DFT results

Q: What does r2SCAN give for the rhombohedral Ta8Rh (10-10) surface (space group R-3, no. 148)?
A: The E_surf is 2.61 J m-2.

Task: estimate the r2SCAN result for the (102) surface of La3Ir2Cu (space group Pnma).
Answer: E_surf 0.94 J m-2